Computed values

NaCd2GaO4 [I-42m, no. 121] by WC (remark: doubtful: it relaxed to a cell whose proportions differ from the given one's by over 8%) → volume 14.5 Å³/atom
Zr3SiSe [Cmcm], +0.8% biaxial strain in the (001) plane by r²SCAN → volume 21.0 Å³/atom